DFT results

PBEsol predicts that Cd4 O2 Rb4 S3 Se1 [P1] has a mean electron mass of 0.23 electron masses.
r2SCAN+rVV10 predicts that Cr1 Ta5(010) surface [Cmmm] (13.6 Å film) has a surface energy of 2.85 J/m².
r²SCAN gives a (110) film of MgNi2Ga (about 8 Å thick, with In for the outermost Ga) a work function of 4.19 eV.
r2SCAN+rVV10 predicts that a substitutional Fe impurity at the Bi site in Bi2 S6 Ta3 [P6₃/mcm] (1 in 8) has a density of states within about 0.4 eV of the Fermi level of 0.336 states/eV per atom, a spin polarisation near the Fermi level of -5.29 %, a net spin moment of the cell of 2.318 μB and a largest spin moment on one atom of 2.568 μB.
r2SCAN+D3(BJ) gives Au1 Ca4 N2 Sn1(110) surface [Amm2] (5.7 Å film) a surface energy of 1.01 J/m².
AM05 gives a substitutional C impurity at the Si site in magnesium metasilicate post-perovskite [Cmcm] (1 in 6) (remark: doubtful: it includes the strain energy of another functional's geometry) a substitution energy of 7.32 eV.
PBEsol gives the (11-20) surface of TiWP2 [P-3m1] (11.2 Å film) a work function of 4.39 eV.
SevenNet-0 (machine-learned potential) gives Ag2 S6 Te1 V3(101̄0) surface [P6̄2m] (4.7 Å film) a surface energy of 0.67 J/m².
AM05 predicts that a neutral K vacancy in Ca1 H4 K1 Rb1 [I4mm] (35-atom cell) has a computed widest gap near the Fermi level of 3.415 eV and a computed gap between filled and empty levels of 0.000 eV.
r2SCAN+SOC gives In1 La1 Sc1(100) surface [P4/nmm] (9.4 Å film) a work function of 2.95 eV.
r2SCAN+D3(BJ) gives an ultrathin sheet of Hf1 S1 Te1 [P2₁/m] (1 layer) a cleavage energy of 0.28 J/m².
HSE06 gives the (110) surface of cubic Rb3Bi [Fm-3m] (6.3 Å film) a computed band gap of 0.27 eV.